Crystal & Functional & Shortest Al–Ir bond length between adsorbate and surface [Å] & Shortest bond from adsorbate Al to surface Al [Å] & Maximum C–C bond distance in the adsorbate [Å] & max. Al-C bond length (adsorbate) [Å] \\
\hline
Al(EtCp) adsorbed on Al/Ir-terminated IrAl(110) & rev-vdW-DF2 & 2.49 & 2.91 & 1.53 & 2.29 \\